Calculated properties

[HSE06@PBE] tetragonal thallium gallium selenide(100) surface (I4/mcm, tetragonal), film thickness 15.6 Å: computed band-gap energy = 0.96 eV [experiment: bulk TlGaSe2 (C2/c): band gap 1.93 eV (indirect)]
[WC] orthorhombic PdSn4 (Ccce, orthorhombic): computed band-gap energy = 0.00 eV